Simulation summary

Q: What does DFT-LDA give for ThSi2-type YSi2 (I41/amd) (+3% uniaxial strain along [100])?
A: The N(E) within ~0.2 eV of E_F is 0.469 states/eV per atom.

Task: estimate the MN15-L result for CaCdSn2P4 (I-4).
Answer: m_e* 0.17 m_0

Task: estimate the PET-MAD-S 1.6 (machine-learned potential) result for NbMo2C (Cmcm) (remark: without LO-TO splitting).
Answer: highest Γ-point phonon frequency 496 cm⁻¹

Task: estimate the BEEF-vdW result for Sr2AuNi2 (Immm).
Answer: volume 22.8 Å³/atom

Q: What does PET-OMat-S (machine-learned potential) give for MgIrGa (I4mm) (remark: without LO-TO splitting)?
A: The highest Γ-point phonon frequency is 304 cm⁻¹.

Task: estimate the GGA-PBEsol result for Na2KPS4 (I-42m).
Answer: static dielectric constant κ 8.3

Q: What does PET-OMat-S (machine-learned potential) give for Ni5Sn (Cmmm)?
A: The volume is 12.2 Å³/atom.

Task: estimate the r²SCAN result for Ga2InB2P5 (Cm).
Answer: hole effective mass (harmonic mean over directions) 0.388 m_0, Voigt–Reuss–Hill shear modulus 70.11 GPa, E_Hill 170.6 GPa, VRH Poisson's ratio 0.217 and empirically estimated Vickers hardness 10.59 GPa